Calculated properties

Crystal & Symmetry & Method & Energy offset between the first and second valence bands [eV] \\
\hline
Cs$_{2}$PmTbO$_{4}$ & P2/m, no. 10 & DFT-r2SCAN & 0.00 \\
Na$_{2}$PbRh$_{2}$O$_{6}$ & C2/m, no. 12 & DFT-r2SCAN & 0.00 \\
C$_{8}$H$_{10}$ClN$_{3}$O & P-1, no. 2 & r2SCAN+rVV10 & 0.22 \\